Simulation summary

Task: estimate the rev-vdW-DF2 result for a sheet of Ge2SbAlSe5 [P3m1] (1 layer) (remark: doubtful).
Answer: EA 5.11 eV

Task: estimate the HSE06 hybrid DFT result for a sheet of Sn2HfS4Se2 (remark: doubtful).
Answer: EA 5.42 eV

Q: What does DFT (PBEsol) give for the monoclinic Li2SO4 (001) surface (thickness t = 7.9 Å)?
A: The EA is 1.18 eV.

Task: estimate the DFT (PBEsol) result for a (11-20) film of GeTe (with a thickness of about 10 Å).
Answer: EA 4.25 eV

Task: estimate the PBE+D3(BJ) result for a sheet of HfZrSn2S8 [Pm] (1 layer).
Answer: EA 5.26 eV

Q: What does DFT (PBE) give for the polar orthorhombic HfO2 (100) surface [Pca21, orthorhombic] (thickness t = 5.3 Å)?
A: The EA is 3.06 eV.
Experiment gives HfO2 (phase not stated) an electron affinity of 2.7 eV.

Task: estimate the DFT (PBE) result for the Bi2Te3-type In2Te3 (11-20) surface (thickness t = 8.6 Å).
Answer: EA 4.83 eV

Task: estimate the rev-vdW-DF2 result for a sheet of SiP2 [Pbam, orthorhombic] (2-layer-thick film).
Answer: EA 4.35 eV

Q: What does DFT-LDA give for a sheet of ordered W0.75Mo0.25S1.5Se0.5 [Cm, monoclinic] (layer number N = 1) (remark: doubtful)?
A: The EA is 4.32 eV.

Q: What does DFT (PBE) give for the Zn2MgO3 (11-20) surface [P3m1, trigonal] (thickness t = 8.0 Å)?
A: The EA is 3.83 eV.

Q: What does HSE06@PBE give for the AlGa2PAs2 (11-20) surface [P3m1, trigonal] (thickness t = 10.0 Å)?
A: The EA is 4.08 eV.

Task: estimate the PBEsol+D3(BJ) result for the zinc-blende GaSb (110) surface [F-43m, cubic] (thickness t = 8.6 Å).
Answer: EA 3.85 eV
In experiments on it, the electron affinity is 4.06 eV (single crystal, (110) face, photoelectric threshold minus gap).

Task: estimate the WC result for the Al3NPAs (11-20) surface [P3m1, trigonal] (thickness t = 3.7 Å).
Answer: EA 3.88 eV

Q: What does DFT-LDA give for a (10-10) film of GaAs (approx. thickness 10 Å, N instead of the outermost As)?
A: The EA is 4.87 eV.

Task: estimate the DFT (PBE) result for a sheet of W3SeS5 (remark: doubtful).
Answer: EA 3.51 eV

Q: What does DFT-LDA give for a sheet of Janus SnSSe [P3m1, trigonal] (4-layer-thick film) (remark: doubtful)?
A: The EA is 5.40 eV.